{"formula": "amorphous 1:2:1 indium-gallium-zinc oxide", "case": "O atom (bonded to 1 In and 2 Ga; 3.28 Å from the defect) at interstitial H (charge +1; as a hydroxyl; nearest metals Ga at 2.4 Å, Ga at 2.4 Å, Zn at 2.4 Å, Ga at 2.7 Å and Zn at 2.9 Å)", "xc": "r2SCAN", "remark": "not checked against measurements; a learned potential made the glass; without the cell's charged background, about 0.2 eV higher per unit of positive charge; with the core hole its sign may differ", "initial-state O 1s core-level binding energy shift relative to the O average in the defect-free film [eV]": 0.28, "O 1s binding energy shift without final-state effects, relative to the same atom in the absence of the defect [eV]": 0.04}
{"formula": "amorphous In-Ga-Zn oxide (In:Ga:Zn = 2:1:2)", "case": "O atom (bonded to 2 In and 1 Zn; 3.84 Å from the defect) at an O vacancy holding one H (charge -1; as H on metal; the missing O was bonded to 2 In and 2 Zn; nearest metals In at 2.2 Å, In at 2.2 Å, Zn at 2.5 Å, Zn at 2.9 Å and Zn at 3.0 Å)", "xc": "r2SCAN", "remark": "not checked against measurements; a learned potential made the glass; it may ionize in a larger cell; metals trap two of the electrons, and in HSE06 such forms are almost never as stable as charge +1; includes a lasting rearrangement of the glass; without the cell's charged background, about 0.2 eV higher per unit of positive charge; with the core hole its sign may differ", "initial-state O 1s core-level binding energy shift relative to the O average in the defect-free film [eV]": -0.50, "O 1s binding energy shift without final-state effects, relative to the same atom in the absence of the defect [eV]": 0.05}
{"formula": "a-InGaZnO4 (low density, 5.24 g/cc)", "case": "O atom (bonded to 2 Ga and 1 Zn; 3.33 Å from the defect) at interstitial H (charge -1; as a hydroxyl; nearest metals Zn at 2.4 Å, Ga at 2.6 Å, In at 2.6 Å, In at 2.7 Å and Ga at 2.9 Å)", "xc": "r2SCAN", "remark": "not checked against measurements; a learned potential made the glass; metals trap two of the electrons, and in HSE06 such forms are almost never as stable as charge +1; without the cell's charged background, about 0.2 eV higher per unit of positive charge; with the core hole its sign may differ", "initial-state O 1s core-level binding energy shift relative to the O average in the defect-free film [eV]": -0.06, "O 1s binding energy shift without final-state effects, relative to the same atom in the absence of the defect [eV]": 0.01}
{"formula": "amorphous 2:1:3 indium-gallium-zinc oxide", "case": "O atom (bonded to 3 In and 1 Zn; 3.71 Å from the defect) at interstitial H (charge +1; as a hydroxyl; nearest metals Zn at 2.3 Å, Zn at 2.3 Å, Zn at 2.7 Å, Zn at 2.7 Å and Ga at 2.8 Å)", "xc": "r2SCAN", "remark": "not checked against measurements; a learned potential made the glass; without the cell's charged background, about 0.2 eV higher per unit of positive charge; with the core hole its sign may differ", "initial-state O 1s core-level binding energy shift relative to the O average in the defect-free film [eV]": 0.19, "O 1s binding energy shift without final-state effects, relative to the same atom in the absence of the defect [eV]": 0.23}
{"formula": "amorphous In-Ga-Zn oxide (In:Ga:Zn = 1:3:2)", "case": "O atom (bonded to 2 Ga and 1 Zn; 3.74 Å from the defect) at an O vacancy (charge +2; the missing O was bonded to 1 Ga and 2 Zn; nearest metals Zn at 2.4 Å, Zn at 2.6 Å, Ga at 2.8 Å, Ga at 3.4 Å and Ga at 3.4 Å)", "xc": "r2SCAN", "remark": "not checked against measurements; a learned potential made the glass; without the cell's charged background, about 0.2 eV higher per unit of positive charge; with the core hole its sign may differ", "initial-state O 1s core-level binding energy shift relative to the O average in the defect-free film [eV]": 0.35, "O 1s binding energy shift without final-state effects, relative to the same atom in the absence of the defect [eV]": 0.08}
{"formula": "amorphous In-Ga oxide (In:Ga = 3:1)", "case": "O atom (bonded to 3 In; 1.68 Å from the defect) at interstitial H (charge +1; as a hydroxyl; nearest metals Ga at 2.3 Å, In at 2.6 Å, In at 2.8 Å, In at 3.0 Å and In at 3.0 Å)", "xc": "r2SCAN", "remark": "not checked against measurements; a learned potential made the glass; without the cell's charged background, about 0.2 eV higher per unit of positive charge; with the core hole its sign may differ", "initial-state O 1s core-level binding energy shift relative to the O average in the defect-free film [eV]": -0.18, "O 1s binding energy shift without final-state effects, relative to the same atom in the absence of the defect [eV]": 0.18}
{"formula": "amorphous 5:1:3 indium-gallium-zinc oxide", "case": "O atom (bonded to 3 In and 1 Ga; to 2 In and 1 Ga without the defect; 2.98 Å from the defect) at an O vacancy (charge 0; the missing O was bonded to 3 In and 1 Ga; nearest metals In at 2.0 Å, In at 2.1 Å, In at 2.3 Å, Ga at 2.6 Å and In at 3.5 Å)", "xc": "r2SCAN", "remark": "not checked against measurements; a learned potential made the glass; it may ionize in a larger cell; with the core hole its sign may differ", "initial-state O 1s core-level binding energy shift relative to the O average in the defect-free film [eV]": -0.17, "O 1s binding energy shift without final-state effects, relative to the same atom in the absence of the defect [eV]": -0.12}
{"formula": "amorphous In-Ga-Zn oxide (In:Ga:Zn = 2:1:1)", "case": "O atom (bonded to 2 In and 1 Ga; to 2 In, 1 Ga and 1 Zn without the defect; 3.66 Å from the defect) at an O vacancy (charge 0; the missing O was bonded to 1 In, 1 Ga and 1 Zn; nearest metals Zn at 1.5 Å, Ga at 1.7 Å, In at 2.1 Å, Ga at 2.9 Å and Zn at 3.5 Å)", "xc": "r2SCAN", "remark": "not checked against measurements; a learned potential made the glass; with the core hole its sign may differ", "initial-state O 1s core-level binding energy shift relative to the O average in the defect-free film [eV]": -0.03, "O 1s binding energy shift without final-state effects, relative to the same atom in the absence of the defect [eV]": -0.32}
{"formula": "indium zinc oxide (amorphous, 1 In per 3 Zn)", "case": "O atom (of a hydroxyl; neighbours Zn at 2.03 Å (which has 4 O), Zn at 2.04 Å (4 O), Zn at 2.09 Å (4 O); H at 1.003 Å; 1.0 Å from the defect) at interstitial H (charge +1; as a hydroxyl; nearest metals Zn at 2.3 Å, Zn at 2.4 Å, Zn at 2.4 Å, Zn at 2.6 Å and Zn at 2.6 Å)", "xc": "r2SCAN", "remark": "not checked against measurements; a learned potential made the glass; without the cell's charged background, about 0.2 eV higher per unit of positive charge; with the core hole its sign may differ", "initial-state O 1s core-level binding energy shift relative to the O average in the defect-free film [eV]": 0.71, "O 1s binding energy shift without final-state effects, relative to the same atom in the absence of the defect [eV]": 0.97}
{"formula": "amorphous Ga2O3", "case": "O atom (bonded to 3 Ga; 3.64 Å from the defect) at interstitial H (charge +1; as a hydroxyl; nearest metals Ga at 2.2 Å, Ga at 2.3 Å, Ga at 2.6 Å, Ga at 2.9 Å and Ga at 2.9 Å)", "xc": "r2SCAN", "remark": "not checked against measurements; a learned potential made the glass; includes a lasting rearrangement of the glass; without the cell's charged background, about 0.2 eV higher per unit of positive charge; with the core hole its sign may differ", "initial-state O 1s core-level binding energy shift relative to the O average in the defect-free film [eV]": 0.63, "O 1s binding energy shift without final-state effects, relative to the same atom in the absence of the defect [eV]": 0.56}
{"formula": "amorphous 4:1:1 indium-gallium-zinc oxide", "case": "O atom (bonded to 2 In and 1 Ga; 3.98 Å from the defect) at an O vacancy holding one H (charge -1; as H on metal; the missing O was bonded to 2 In and 1 Ga; nearest metals In at 1.7 Å, In at 1.8 Å, In at 2.1 Å, In at 3.0 Å and In at 3.6 Å)", "xc": "r2SCAN", "remark": "not checked against measurements; a learned potential made the glass; it may ionize in a larger cell; metals trap two of the electrons, and in HSE06 such forms are almost never as stable as charge +1; without the cell's charged background, about 0.2 eV higher per unit of positive charge; with the core hole its sign may differ", "initial-state O 1s core-level binding energy shift relative to the O average in the defect-free film [eV]": -0.17, "O 1s binding energy shift without final-state effects, relative to the same atom in the absence of the defect [eV]": -0.22}
{"formula": "amorphous In-Ga-Zn oxide (In:Ga:Zn = 1:3:6)", "case": "O atom (bonded to 1 Ga and 2 Zn; 2.85 Å from the defect) at an O vacancy holding one H (charge -1; as H on metal; the missing O was bonded to 1 Ga and 2 Zn; nearest metals Ga at 1.5 Å, Zn at 1.7 Å, Zn at 1.8 Å, Zn at 2.7 Å and Ga at 3.3 Å)", "xc": "r2SCAN", "remark": "not checked against measurements; a learned potential made the glass; metals trap two of the electrons, and in HSE06 such forms are almost never as stable as charge +1; without the cell's charged background, about 0.2 eV higher per unit of positive charge; with the core hole its sign may differ", "initial-state O 1s core-level binding energy shift relative to the O average in the defect-free film [eV]": -0.76, "O 1s binding energy shift without final-state effects, relative to the same atom in the absence of the defect [eV]": 0.10}
{"formula": "amorphous In-Ga-Zn oxide (In:Ga:Zn = 3:1:2)", "case": "O atom (bonded to 2 In and 2 Zn; 3.95 Å from the defect) at interstitial H (charge +1; as a hydroxyl; nearest metals In at 2.6 Å, In at 2.7 Å, Ga at 2.9 Å, In at 3.0 Å and Ga at 3.1 Å)", "xc": "r2SCAN", "remark": "not checked against measurements; a learned potential made the glass; without the cell's charged background, about 0.2 eV higher per unit of positive charge; with the core hole its sign may differ", "initial-state O 1s core-level binding energy shift relative to the O average in the defect-free film [eV]": 0.02, "O 1s binding energy shift without final-state effects, relative to the same atom in the absence of the defect [eV]": 0.11}
{"formula": "amorphous 4:2:3 indium-gallium-zinc oxide", "case": "O atom (bonded to 2 In and 2 Zn; 2.92 Å from the defect) at an O vacancy holding one H (charge +1; as H on metal; the missing O was bonded to 3 In and 1 Zn; nearest metals In at 2.1 Å, In at 2.3 Å, Zn at 2.4 Å, In at 2.7 Å and Zn at 3.1 Å)", "xc": "r2SCAN", "remark": "not checked against measurements; a learned potential made the glass; without the cell's charged background, about 0.2 eV higher per unit of positive charge; with the core hole its sign may differ", "initial-state O 1s core-level binding energy shift relative to the O average in the defect-free film [eV]": -0.07, "O 1s binding energy shift without final-state effects, relative to the same atom in the absence of the defect [eV]": 0.19}
{"formula": "gallium zinc oxide (amorphous, 1 Ga per 1 Zn)", "case": "O atom (bonded to 1 Ga and 3 Zn; 3.94 Å from the defect) at interstitial H (charge +1; as a hydroxyl; nearest metals Zn at 2.3 Å, Zn at 2.4 Å, Zn at 2.5 Å, Zn at 2.8 Å and Zn at 3.2 Å)", "xc": "r2SCAN", "remark": "not checked against measurements; a learned potential made the glass; without the cell's charged background, about 0.2 eV higher per unit of positive charge; with the core hole its sign may differ", "initial-state O 1s core-level binding energy shift relative to the O average in the defect-free film [eV]": 0.36, "O 1s binding energy shift without final-state effects, relative to the same atom in the absence of the defect [eV]": 0.16}
{"formula": "amorphous 5:1:6 indium-gallium-zinc oxide", "case": "O atom (bonded to 1 In and 3 Zn; 2.57 Å from the defect) at interstitial H (charge -1; as H on metal; nearest metals In at 1.9 Å, In at 1.9 Å, In at 2.8 Å, Zn at 3.0 Å and Zn at 3.2 Å)", "xc": "r2SCAN", "remark": "not checked against measurements; a learned potential made the glass; usually not the lowest form at this charge; without the cell's charged background, about 0.2 eV higher per unit of positive charge; with the core hole its sign may differ", "initial-state O 1s core-level binding energy shift relative to the O average in the defect-free film [eV]": 0.07, "O 1s binding energy shift without final-state effects, relative to the same atom in the absence of the defect [eV]": 0.01}
{"formula": "amorphous 1:1:2 indium-gallium-zinc oxide", "case": "O atom (bonded to 2 In and 3 Zn; to 2 In and 2 Zn without the defect; 3.31 Å from the defect) at interstitial H (charge +1; as a hydroxyl; nearest metals Zn at 2.2 Å, Zn at 2.4 Å, Zn at 2.5 Å, Ga at 2.5 Å and In at 2.7 Å)", "xc": "r2SCAN", "remark": "not checked against measurements; a learned potential made the glass; without the cell's charged background, about 0.2 eV higher per unit of positive charge; with the core hole its sign may differ", "initial-state O 1s core-level binding energy shift relative to the O average in the defect-free film [eV]": -0.05, "O 1s binding energy shift without final-state effects, relative to the same atom in the absence of the defect [eV]": 0.49}
{"formula": "amorphous 1:1:4 indium-gallium-zinc oxide", "case": "O atom (bonded to 3 In and 1 Zn; 3.60 Å from the defect) at interstitial H (charge -1; as a hydroxyl; nearest metals Zn at 2.2 Å, Zn at 2.7 Å, In at 2.7 Å, Zn at 2.7 Å and Zn at 2.8 Å)", "xc": "r2SCAN", "remark": "not checked against measurements; a learned potential made the glass; it may ionize in a larger cell; metals trap two of the electrons, and in HSE06 such forms are almost never as stable as charge +1; without the cell's charged background, about 0.2 eV higher per unit of positive charge; with the core hole its sign may differ", "initial-state O 1s core-level binding energy shift relative to the O average in the defect-free film [eV]": -0.02, "O 1s binding energy shift without final-state effects, relative to the same atom in the absence of the defect [eV]": 0.11}
{"formula": "indium gallium oxide (amorphous, 1 In per 2 Ga)", "case": "O atom (neighbours Ga at 1.96 Å (which has 5 O), In at 2.11 Å (6 O), In at 2.11 Å (6 O); 3.52 Å from the defect) at an O vacancy holding one H (charge -1; as H on metal; the missing O was bonded to 2 In and 1 Ga; nearest metals Ga at 1.5 Å, In at 2.0 Å, In at 2.4 Å, Ga at 3.0 Å and Ga at 3.4 Å)", "xc": "r2SCAN", "remark": "not checked against measurements; a learned potential made the glass; metals trap two of the electrons, and in HSE06 such forms are almost never as stable as charge +1; without the cell's charged background, about 0.2 eV higher per unit of positive charge; with the core hole its sign may differ", "initial-state O 1s core-level binding energy shift relative to the O average in the defect-free film [eV]": -0.94, "O 1s binding energy shift without final-state effects, relative to the same atom in the absence of the defect [eV]": -0.56}
{"formula": "indium gallium oxide (amorphous, 2 In per 1 Ga)", "case": "O atom (bonded to 2 In and 2 Ga; 3.66 Å from the defect) at an O vacancy holding one H (charge +1; as H on metal; the missing O was bonded to 3 In and 1 Ga; nearest metals In at 2.1 Å, Ga at 2.1 Å, In at 2.4 Å, In at 2.6 Å and In at 3.3 Å)", "xc": "r2SCAN", "remark": "not checked against measurements; a learned potential made the glass; without the cell's charged background, about 0.2 eV higher per unit of positive charge; with the core hole its sign may differ", "initial-state O 1s core-level binding energy shift relative to the O average in the defect-free film [eV]": 0.17, "O 1s binding energy shift without final-state effects, relative to the same atom in the absence of the defect [eV]": -0.24}
{"formula": "amorphous 1:4:1 indium-gallium-zinc oxide", "case": "O atom (bonded to 1 In and 2 Ga; 2.66 Å from the defect) at interstitial H (charge -1; as a hydroxyl; nearest metals Ga at 2.4 Å, In at 2.4 Å, Ga at 2.6 Å, Ga at 2.7 Å and Ga at 3.3 Å)", "xc": "r2SCAN", "remark": "not checked against measurements; a learned potential made the glass; metals trap two of the electrons, and in HSE06 such forms are almost never as stable as charge +1; includes a lasting rearrangement of the glass; without the cell's charged background, about 0.2 eV higher per unit of positive charge; with the core hole its sign may differ", "initial-state O 1s core-level binding energy shift relative to the O average in the defect-free film [eV]": 0.14, "O 1s binding energy shift without final-state effects, relative to the same atom in the absence of the defect [eV]": 0.34}
{"formula": "amorphous Ga-Zn oxide (Ga:Zn = 1:5)", "case": "O atom (bonded to 1 Ga and 3 Zn; 3.40 Å from the defect) at interstitial H (charge +1; as a hydroxyl; nearest metals Zn at 2.3 Å, Zn at 2.4 Å, Zn at 2.5 Å, Zn at 2.7 Å and Zn at 3.0 Å)", "xc": "r2SCAN", "remark": "not checked against measurements; a learned potential made the glass; without the cell's charged background, about 0.2 eV higher per unit of positive charge; with the core hole its sign may differ", "initial-state O 1s core-level binding energy shift relative to the O average in the defect-free film [eV]": 0.60, "O 1s binding energy shift without final-state effects, relative to the same atom in the absence of the defect [eV]": 0.06}
{"formula": "amorphous 3:1:1 indium-gallium-zinc oxide", "case": "O atom (bonded to 3 In; 3.05 Å from the defect) at an O vacancy (charge +2; the missing O was bonded to 4 In; nearest metals In at 2.3 Å, In at 2.4 Å, In at 2.5 Å, In at 2.6 Å and In at 3.6 Å)", "xc": "r2SCAN", "remark": "not checked against measurements; a learned potential made the glass; without the cell's charged background, about 0.2 eV higher per unit of positive charge; with the core hole its sign may differ", "initial-state O 1s core-level binding energy shift relative to the O average in the defect-free film [eV]": 0.15, "O 1s binding energy shift without final-state effects, relative to the same atom in the absence of the defect [eV]": 0.27}
{"formula": "indium gallium oxide (amorphous, 1 In per 5 Ga)", "case": "O atom (bonded to 1 In and 2 Ga; 3.52 Å from the defect) at an O vacancy (charge +2; the missing O was bonded to 3 Ga; nearest metals Ga at 1.7 Å, Ga at 2.1 Å, Ga at 2.2 Å, Ga at 2.4 Å and Ga at 3.2 Å)", "xc": "r2SCAN", "remark": "not checked against measurements; a learned potential made the glass; without the cell's charged background, about 0.2 eV higher per unit of positive charge; with the core hole its sign may differ", "initial-state O 1s core-level binding energy shift relative to the O average in the defect-free film [eV]": -0.09, "O 1s binding energy shift without final-state effects, relative to the same atom in the absence of the defect [eV]": 0.26}
{"formula": "amorphous In-Zn oxide (In:Zn = 5:1)", "case": "O atom (bonded to 3 In; 3.26 Å from the defect) at interstitial H (charge -1; as H on metal; nearest metals In at 1.9 Å, In at 1.9 Å, In at 2.1 Å, In at 3.0 Å and In at 3.2 Å)", "xc": "r2SCAN", "remark": "not checked against measurements; a learned potential made the glass; usually not the lowest form at this charge; without the cell's charged background, about 0.2 eV higher per unit of positive charge; with the core hole its sign may differ", "initial-state O 1s core-level binding energy shift relative to the O average in the defect-free film [eV]": -0.20, "O 1s binding energy shift without final-state effects, relative to the same atom in the absence of the defect [eV]": -0.14}
{"formula": "gallium zinc oxide (amorphous, 5 Ga per 1 Zn)", "case": "O atom (neighbours Ga at 1.84 Å (which has 5 O), Ga at 1.84 Å (4 O), Ga at 2.07 Å (4 O); 2.46 Å from the defect) at an O vacancy holding one H (charge -1; as H on metal; the missing O was bonded to 3 Ga; nearest metals Ga at 1.5 Å, Ga at 1.7 Å, Ga at 1.9 Å, Ga at 3.3 Å and Ga at 3.5 Å)", "xc": "r2SCAN", "remark": "not checked against measurements; a learned potential made the glass; metals trap two of the electrons, and in HSE06 such forms are almost never as stable as charge +1; without the cell's charged background, about 0.2 eV higher per unit of positive charge; with the core hole its sign may differ", "initial-state O 1s core-level binding energy shift relative to the O average in the defect-free film [eV]": -0.28, "O 1s binding energy shift without final-state effects, relative to the same atom in the absence of the defect [eV]": -0.70}